* vapor-phase elimination of atomic F from SeO$_2$F to give SeO$_2$: B2GP-PLYP-D3(BJ)//ωB97X-D3(BJ) (remark: not checked against measurements) bond dissociation energy at 0 K 1.60 eV
* pristine Ru(0001), (cyclopentadienyl)tris(dimethylamido)hafnium adsorbed on a full inhibitor layer of thiophene (bound by thiophene → C4H4S*; 2.5 per nm²), 1.57 nm² surface unit cell, gas-phase pressure of 10 Pa: transition-state theory on optB88-vdW//r2SCAN+rVV10 (remark: not checked against measurements; with estimated vibrations) log10 of the equilibrium fractional coverage by the intact molecule, ignoring reactions (250 °C) -5.4
* amorphous In-Ga-Zn oxide (In:Ga:Zn = 5:1:3), O atom (bonded to 3 In and 1 Zn; 3.97 Å from the defect) at interstitial H (charge -1; as H on metal; nearest metals Zn at 1.7 Å, In at 1.9 Å, In at 2.9 Å, Zn at 3.1 Å and In at 3.5 Å): HSE06 on r2SCAN geometries (remark: such values missed their lab check; a learned potential made the glass; usually not the lowest form at this charge; includes a lasting rearrangement of the glass) quadrupole coupling C_Q of ¹⁷O 2.83 MHz
* amorphous Al2O3 with 7.2 OH per nm², F atom (bonded to Ta; one of 4 alike) of intact adsorbed TaF5, coverage 0.90 per nm²: HSE06 ΔSCF on r2SCAN+rVV10 geometries (remark: its lab check passed, but had no case like this; one small patch, and a learned potential made the glass; the surface is metastable, as it has a lower form; a bond of the surface opens) core-level F 1s binding energy (from the vacuum level of the adsorbate-free surface, calibrated to one measured line) 689.51 eV
* InGaZnO$_4$ in the amorphous state, O atom (bonded to 2 Ga and 1 Zn at 1.85 to 1.96 Å), pristine, quenched model 5: r2SCAN with semicore states (remark: such values missed their lab check; a learned potential made the glass) quadrupole coupling C_Q of ¹⁷O 5.92 MHz
* the gas-phase dissociative ionization e⁻ + EtC≡CEt → CH3CHCCCH2CH3 + H⁺ + 2 e⁻, parent molecule: 3-hexyne: ωB97M-V//ωB97X-D3(BJ) thermochemical threshold energy at 0 K 17.15 eV
* gas-phase DEA reaction CHF$_2$I + e⁻ → CHF$_2$⁻ + I: PBE0-D3(BJ)//ωB97X-D3(BJ) (remark: not checked against measurements) thermochemical threshold energy at 0 K 1.72 eV
* (01$\bar{1}$2) surface of InF$_3$, reaction InCl2* + F* → In vacancy + InFCl2(g) at a top In atom (originally bonded to 6 F), 1.17 nm^2 surface supercell: rev-vdW-DF2//r2SCAN+rVV10 (remark: not checked against measurements; a state may be metastable) desorption energy of the etch product 3.47 eV